Computed values

| Formula | Case | Theory | Remark | Result |
|---|---|---|---|---|
| gallium zinc oxide (amorphous, 1 Ga per 5 Zn) | Zn atom (bonded to 4 O at 2.01 to 2.07 Å), quenched sample no. 4, free of defects | HSE06 on r2SCAN geometries | such values missed their lab check; a learned potential made the glass | C_Q (e²qQ/h) of ⁶⁷Zn -16.7 MHz |
| amorphous mixed oxide of indium, gallium and zinc in the atomic proportions 2:1:3 | Zn atom (bonded to 3 O; to 4 O without the defect; 2.94 Å from the defect) at interstitial H (charge -1; as H on metal; nearest metals Zn at 1.7 Å, In at 1.9 Å, Zn at 2.9 Å, Zn at 3.4 Å and Ga at 3.5 Å) | LAK on r2SCAN geometries | such values missed their lab check; a learned potential made the glass; usually not the lowest form at this charge; includes a lasting rearrangement of the glass | C_Q (e²qQ/h) of ⁶⁷Zn 55.0 MHz |
| amorphous In-Zn oxide (In:Zn = 1:2) | Zn atom (bonded to 4 O; 3.41 Å from the defect) at an O vacancy holding two H (charge 0; as two H on metals; the missing O was bonded to 1 In and 3 Zn; nearest metals Zn at 1.9 Å, Zn at 2.0 Å, In at 2.1 Å, Zn at 2.7 Å and Zn at 2.9 Å) | LAK on r2SCAN geometries | such values missed their lab check; a learned potential made the glass | C_Q (e²qQ/h) of ⁶⁷Zn 20.3 MHz |
| amorphous In-Ga-Zn oxide (In:Ga:Zn = 1:3:6) | Zn atom (bonded to 4 O; 3.31 Å from the defect) at interstitial H (charge -1; as H on metal; nearest metals Zn at 1.6 Å, Zn at 1.9 Å, Zn at 2.7 Å, Ga at 2.9 Å and Zn at 3.3 Å) | LAK on r2SCAN geometries | such values missed their lab check; a learned potential made the glass; usually not the lowest form at this charge; includes a lasting rearrangement of the glass | C_Q (e²qQ/h) of ⁶⁷Zn 42.1 MHz |
| amorphous mixed oxide of indium, gallium and zinc in the atomic proportions 3:2:1 | Zn atom (bonded to 4 O; 2.71 Å from the defect) at interstitial H (charge +1; as a hydroxyl; nearest metals Zn at 2.4 Å, In at 2.5 Å, Zn at 2.5 Å, Ga at 2.6 Å and Zn at 2.7 Å) | HSE06 on r2SCAN geometries | such values missed their lab check; a learned potential made the glass | C_Q (e²qQ/h) of ⁶⁷Zn 19.7 MHz |
| amorphous In-Ga-Zn oxide (In:Ga:Zn = 1:4:1) | Zn atom (with a share of the trapped electrons; neighbours O at 1.89, 1.96 and 2.49 Å; nearest metal Ga at 2.40 Å; 1.46 Å from the defect) at an O vacancy (charge 0; the missing O was bonded to 1 Ga and 2 Zn; nearest metals Zn at 1.5 Å, Ga at 1.7 Å, Zn at 1.9 Å, Ga at 3.2 Å and In at 3.6 Å) | DFT-r2SCAN | such values missed their lab check; a learned potential made the glass; includes a lasting rearrangement of the glass | C_Q (e²qQ/h) of ⁶⁷Zn 43.2 MHz; quadrupole asymmetry parameter η 0.30 |
| amorphous mixed oxide of indium, gallium and zinc in the atomic proportions 1:3:2 | Zn atom (bonded to 4 O; 3.48 Å from the defect) at interstitial H (charge +1; as a hydroxyl; nearest metals Zn at 2.3 Å, Ga at 2.3 Å, Zn at 2.8 Å, Ga at 2.9 Å and Ga at 3.0 Å) | HSE06 on r2SCAN geometries | such values missed their lab check; a learned potential made the glass; includes a lasting rearrangement of the glass | C_Q (e²qQ/h) of ⁶⁷Zn -26.6 MHz |
| gallium zinc oxide (amorphous, 2 Ga per 1 Zn) | Zn atom (bonded to 4 O at 1.86 to 2.04 Å), quenched sample no. 6, free of defects | DFT-r2SCAN | such values missed their lab check; a learned potential made the glass | C_Q (e²qQ/h) of ⁶⁷Zn 23.2 MHz; quadrupole asymmetry parameter η 0.79 |
| indium zinc oxide (amorphous, 1 In per 5 Zn) | Zn atom (neighbours O at 1.84, 1.86 and 1.93 Å; nearest metal Zn at 2.73 Å; 2.46 Å from the defect) at an O vacancy (charge +2; the missing O was bonded to 1 In and 3 Zn; nearest metals Zn at 2.0 Å, Zn at 2.2 Å, Zn at 2.5 Å, In at 2.6 Å and In at 3.3 Å) | LAK on r2SCAN geometries | such values missed their lab check; a learned potential made the glass | C_Q (e²qQ/h) of ⁶⁷Zn 56.1 MHz; quadrupole asymmetry parameter η 0.45 |
| amorphous In-Ga-Zn oxide (In:Ga:Zn = 5:1:3) | Zn atom (bonded to 5 O; 3.98 Å from the defect) at an O vacancy (charge 0; the missing O was bonded to 2 In and 2 Zn; nearest metals Zn at 1.5 Å, In at 1.9 Å, In at 2.0 Å, Zn at 2.9 Å and Zn at 3.5 Å) | LAK on r2SCAN geometries | such values missed their lab check; a learned potential made the glass; the structure isn't a minimum in HSE06 | C_Q (e²qQ/h) of ⁶⁷Zn -16.7 MHz |
| amorphous mixed oxide of indium, gallium and zinc in the atomic proportions 2:1:2 | Zn atom (bonded to 4 O; 1.98 Å from the defect) at an O vacancy (charge +2; the missing O was bonded to 1 In, 1 Ga and 1 Zn; nearest metals Ga at 1.9 Å, Zn at 2.0 Å, In at 2.6 Å, Ga at 3.3 Å and Ga at 3.3 Å) | HSE06 on r2SCAN geometries | such values missed their lab check; a learned potential made the glass; includes a lasting rearrangement of the glass | C_Q (e²qQ/h) of ⁶⁷Zn -14.1 MHz |
| amorphous Ga-Zn oxide (Ga:Zn = 1:2) | Zn atom (bonded to 3 O and 1 H; to 4 O without the defect; 1.97 Å from the defect) at an O vacancy holding one H (charge +1; as H on metal; the missing O was bonded to 1 Ga and 3 Zn; nearest metals Ga at 1.9 Å, Zn at 2.0 Å, Zn at 2.5 Å, Zn at 2.6 Å and Zn at 3.5 Å) | DFT-r2SCAN | such values missed their lab check; a learned potential made the glass | C_Q (e²qQ/h) of ⁶⁷Zn 33.3 MHz; quadrupole asymmetry parameter η 0.76 |